DFT results

triclinic Hg$_3$Cd$_8$OsTe$_{12}$ [P1], (011) face / r²SCAN+rVV10 / surface energy: 0.40 J/m2
monoclinic RbCO$_2$N$_4$ [C2/c] / hybrid DFT (HSE06) / calculated least direct gap: 2.38 eV / calculated band gap with spin-orbit coupling: 2.38 eV